Simulation summary

| formula | space group | theory | on-site magnetic moment m_Pu [μB] |
|---|---|---|---|
| Cs4La3PuTe8 | R-3m | r2SCAN+rVV10 | 4.98 |